Computed values

crystal	space group	case	theory	remark	result
amorphous oxide of In and Zn in the atomic ratio 1:3	-	O atom (bonded to 3 In and 1 Zn; 3.52 Å from the defect) at an O vacancy (charge +2; the missing O was bonded to 1 In and 3 Zn; nearest metals Zn at 2.1 Å, In at 2.2 Å, Zn at 2.3 Å, Zn at 2.4 Å and In at 3.4 Å)	r2SCAN meta-GGA	such values missed their lab check; a learned potential made the glass; includes a lasting rearrangement of the glass	quadrupole coupling C_Q of ¹⁷O 2.61 MHz; field-gradient asymmetry η 0.65
surface reaction SiH2F2_ads → SiH2F_ads + F_ads on CoSi(100), Co/Si termination	-	-	r2SCAN+rVV10//rev-vdW-DF2	not checked against measurements; the slab's lower magnetic state isn't used	reaction energy (each species adsorbed separately) 0.03 eV
SiF2CH3(ads) → SiFCH3(ads) + F(ads) on the Ir(111) surface	-	-	harmonic transition-state theory on r2SCAN+rVV10//rev-vdW-DF2	the same calculation in rev-vdW-DF2 missed its lab check on barriers	log10 of the forward rate constant in s⁻¹ (200 °C) -2.4; log10 of the forward rate constant in s⁻¹ (300 °C) 0.2; log10 of the forward rate constant in s⁻¹ (400 °C) 2.1; log10 of the backward rate constant in s⁻¹ (300 °C, per site at unit coverages) 9.1
Cl substituting for Al at the metastable form of the coincidence interface of Al3Sc(111) with N-terminated wurtzite AlN(000-1)	-	solute coverage 1 atom per 1.16 nm², 4:13 coincidence cell, 13.9° rotation, AlN strained 3.2% and 3.2%	r2SCAN meta-GGA	not checked against measurements; an idealized interface, with no sites tried inside the AlN; the clean interface may be only metastable; the solute relaxes over 1 Å off that site	segregation energy from a substitutional site in bulk Al3Sc (negative if bound) (most stable site) -2.52 eV
interstitial O in amorphous In2O3	-	at a site where it rests at charge 0 as a peroxide ion, with O bonded to In at 2.15 Å, In at 2.40 Å, and O bonded to In at 2.20 Å, In at 2.23 Å, In at 2.26 Å	HISS	a learned potential made the glass; not checked against measurements, and a related check on crystals missed; a single hole may be bound too weakly; one site in one model	effective correlation energy U -1.30 eV
CH3CHCH2(ads) → CH3CCH2(ads) + H(ads) on the Cu(111) surface	-	-	r2SCAN+rVV10//rev-vdW-DF2	the same calculation in rev-vdW-DF2 missed its lab check	activation barrier from the adsorbed reactant 1.42 eV; energy of the transition state relative to the gas-phase reactant 0.76 eV
bcc W(110) / MnP-type PtSi(010) junction	-	bottom-to-top order, 14:3 surface-cell match, maximum strain 1.8%, 6° twist between close-packed rows of successive crystals	PBEsol with spin–orbit coupling + Landauer transport	the same calculation in r2SCAN missed its lab check on sharp joins of pure metals; an idealized interface; a lower structure may exist	specific resistance 3.23 fΩ m²; mean electron reflection probability (incident from the lower W) 73.9 %; mean electron reflection probability (incident from the upper PtSi) 51.5 %; Landauer conductance per area 0.1940 ×10¹⁵ S/m²
near-interface oxygen vacancy in a-Al2O3/a-InGaZnO4	-	0.6 Å into the amorphous Al2O3 from interface 1, total charge +1, reaction: H in the O vacancy → the vacancy + H on a nearby anion	r2SCAN + transition-state theory with a kT/h prefactor	one path at one site in one model; may include a change elsewhere in the stack; not checked against measurements	log10 of the zero-point-corrected forward rate per second (at 125 °C) -6.1; log10 of the zero-point-corrected forward rate per second (at 400 °C) 1.9
stack of HfO2 (monoclinic, (010) orientation) between TiN(001) electrodes with its oxygen content raised by 3.7 atoms/nm²	-	O vacancy (2.0 Å into the monoclinic HfO2(010) from the electrode's outer plane; nearest its centre are Hf at 2.3 Å, Ti at 2.3 Å and Hf at 2.4 Å) in a stack	PBEsol on r2SCAN geometries	atoms' shifts narrowly missed their lab check; one small model of the interface; a lower structure may be missing	initial-state N 1s binding-energy shift caused by the defect (one atom 2.8 Å from the defect's centre, the lower in value of 2 sorts there) 0.10 eV; initial-state N 1s binding-energy shift caused by the defect (one atom 2.8 Å from the defect's centre, the higher in value of 2 sorts there) 0.20 eV; initial-state O 1s binding-energy shift caused by the defect (one atom 2.8 Å from the defect's centre) 0.23 eV; initial-state Hf 4f binding-energy shift caused by the defect (one atom 3.0 Å from the defect's centre) -0.14 eV; initial-state O 1s binding-energy shift caused by the defect (mean over 2 atoms 3.1 Å from the defect's centre) 0.13 eV; initial-state N 1s binding-energy shift caused by the defect (one atom 3.2 Å from the defect's centre, the lower in value of 2 sorts there) -0.01 eV
reaction C2F5I(g) + e⁻ → C2F5(g) + I⁻(g)	-	parent molecule: pentafluoroiodoethane	PBE0-D3(BJ)//ωB97X-D3(BJ)	not checked against measurements	thermochemical threshold energy at 0 K -0.83 eV
hafnium zirconium oxide HfZrO4	Pc, No. 7	H–vacancy defect pair (H_{i}–V_{O}), polar orthorhombic phase, Hf and Zr in alternate (001) planes, charge -2, spin 1/2, on the O site with 1 Hf and 2 Zr at a mean 2.11 Å, about C1 symmetry, nucleus: Hf with 7 O at 2.02 to 2.28 Å, 3.39 Å from the atom with the most spin	DD-PBE0 on HSE06 geometries	-	net spin on the atom (in its Voronoi cell) -0.013 electrons
a-SiO2 slab with 4.1 surface OH per nm²	-	reaction Mo(cht)(CO)3 → Mo(cht)(CO)2* + CO (Mo(cht)(CO)3 = tricarbonyl(cycloheptatriene)molybdenum) at a full inhibitor layer of (dimethylamino)trimethylsilane (bound by SiMe3(NMe2) + H* → SiC3H9* + C2H7N; 2.8 per nm²), less one molecule per cell,, 10 Pa gas pressure, 1.45 nm² cell	transition-state theory on ωB97M-V//r2SCAN+rVV10	not checked against measurements; from a constrained structure, not a true saddle; one patch of a glass that a learned potential made; the slab has a lower form; with estimated vibrations	log10 of the net rate per site in s⁻¹, ignoring competing reactions (150 °C) -14.2; log10 of the net rate per site in s⁻¹, ignoring competing reactions (250 °C) -11.7; log10 of the net rate per site in s⁻¹, ignoring competing reactions (350 °C) -10.0
polar orthorhombic (Pca21) ZrO2 with Sn on 18.8% of the cation sites	-	stress-free, one quasi-random Zr26Sn6O64 cell, uniform polarization reversal with the polar and spacer layers swapping roles	r2SCAN+rVV10	-	mean travel of the anions relative to the cations 0.478 Å; effective charge of an anion over its travel -1.91 e
freestanding MoS2 monolayer with adsorbed CF3COOH	-	molecular adsorption, coverage 0.72 nm⁻²	RPBE-D3//r2SCAN+rVV10	not checked against measurements	adsorption energy (negative if bound) -0.29 eV
amorphous In-Ga-Zn oxide (In:Ga:Zn = 1:1:4)	-	In atom (neighbours O at 2.09, 2.10, 2.11, 2.16 and 2.22 Å; nearest metal Zn at 2.98 Å; 4.83 Å from the defect) at an O vacancy (charge +1; the missing O was bonded to 1 Ga and 2 Zn; nearest metals Ga at 1.8 Å, Zn at 2.0 Å, Zn at 2.3 Å, Zn at 3.1 Å and Zn at 3.1 Å)	HSE06 on r2SCAN geometries	not checked against measurements; a learned potential made the glass; this method's Ga and In couplings were 30 to 70% too small in two measured radicals; the isotropic part lacks core polarization; this form is never the stable one in HSE06	isotropic ¹¹⁵In hyperfine coupling 98.0 MHz; principal ¹¹⁵In hyperfine value (smallest in size) 95.0 MHz; principal ¹¹⁵In hyperfine value (middle in size) 96.0 MHz; principal ¹¹⁵In hyperfine value (largest in size) 104 MHz
the first intermediate in the aqueous cleavage of the Si-O bond of SiF3-OSi(OH)3 (a cluster model of SiO2) by HO2⁻ (keeping its O-O bond)	-	3 further explicit waters, etchant at 1 mol/L, associative path; at this point: adduct	ωB97M-V/SMD//B3LYP-D4	-	Si-O Wiberg bond order (bond to the leaving group) 0.75; intrinsic atomic orbital charge on the central Si 2.03 e; intrinsic atomic orbital charge on the leaving O -1.03 e
pristine W(110)	-	ordered monolayer of the carboxylic acid C3H6O2 (R-COOH → RCOO* + ½ H2, R = ethyl), 4.04 molecules/nm², 2 per cell	optB88-vdW on rev-vdW-DF2 geometries	not checked against measurements; noisy by about 0.05 eV	work function of the uncoated surface 5.07 eV
gas-phase dissociative ionization e⁻ + Hf(NHMe)(OMe)3 → Hf(NHMe)(OMe)2⁺ + OCH3 + 2 e⁻	-	-	r2SCAN-D4//ωB97X-D3(BJ)	not checked against measurements	thermochemical threshold energy at 0 K 10.65 eV
silyl-transfer reaction NbBr5 + SiH4 → Nb(SiH3)Br4 + HBr in the gas phase	-	-	ωB97X-D3(BJ)	-	Nb-Br distance (reacting bond in the first reactant) 2.45 Å; Nb-Br Mayer bond order (reacting bond in the first reactant) 1.16; Hirshfeld charge on the Nb in the first reactant 0.61 e; H-Si distance (reacting bond in the second reactant) 1.48 Å; H-Si Mayer bond order (reacting bond in the second reactant) 0.96
amorphous HfO2 with 3.3 Br per nm² put in place of OH, relative to a starting surface with 6.7 OH per nm²	-	reaction OH(surface) + HBr(g) → Br(surface) + H2O(g), surface area of 1.20 nm² per cell	RPBE//r2SCAN+rVV10	not checked against measurements; a rebuilt layer, which a real surface needn't reach; one patch of a glass that a learned potential made	mean reaction energy (from zero up to this coverage) -0.36 eV; mean reaction energy (from 1.7 per nm² up to this coverage) -0.16 eV
Hf(MeCp)2Me(OMe) adsorbed on amorphous Si3N4 with 4.3 NH2 and 4.3 NH per nm²	-	molecular adsorption, coverage 0.43 nm⁻²	RPBE-D3//r2SCAN+rVV10	not checked against measurements; one small patch, and a learned potential made the glass; the surface is metastable, as it has a lower form	adsorption energy (negative if bound) -1.03 eV
Al2NiSc intermetallic	Cmcm, No. 63	r2SCAN-optimized geometry with lattice parameters a < c < b	HSE06 + Boltzmann transport with a constant mean free path	not checked against measurements	transverse orbital magnetoresistance Δρ/ρ (averaged over three axes, with field times mean free path at 100 T nm) 0.78 %; transverse orbital magnetoresistance Δρ/ρ (averaged over three axes, with field times mean free path at 1000 T nm) 21 %; longitudinal orbital magnetoresistance Δρ/ρ (averaged over three axes, with field times mean free path at 100 T nm) 0.39 %; longitudinal orbital magnetoresistance Δρ/ρ (averaged over three axes, with field times mean free path at 1000 T nm) 10 %
h-BN	P6_3/mmc, No. 194	C dopant on a N site (C_{N})	HSE06 hybrid DFT	not checked against measurements	emission width at 300 K (electron capture at charge 0) 0.62 eV
amorphous InGaZnO4 of low density (5.24 g/cm³)	-	Ga atom (neighbours O at 1.82, 1.84, 1.87 and 1.89 Å; nearest metal Ga at 3.14 Å; 4.43 Å from the defect) at an O vacancy (charge +1; the missing O was bonded to 1 In, 1 Ga and 1 Zn; nearest metals Ga at 1.6 Å, Zn at 2.4 Å, In at 3.3 Å, Zn at 3.3 Å and Zn at 3.4 Å)	HSE06 on r2SCAN geometries	not checked against measurements; a learned potential made the glass; this method's Ga and In couplings were 30 to 70% too small in two measured radicals; the isotropic part lacks core polarization; this form is never the stable one in HSE06	isotropic ⁶⁹Ga hyperfine coupling 77.3 MHz; principal ⁶⁹Ga hyperfine value (smallest in size) 74.0 MHz; principal ⁶⁹Ga hyperfine value (middle in size) 74.5 MHz; principal ⁶⁹Ga hyperfine value (largest in size) 83.3 MHz